DFT results

At the r²SCAN level, RhMn2 (No. 139) shows a bulk modulus B0 of 133 GPa.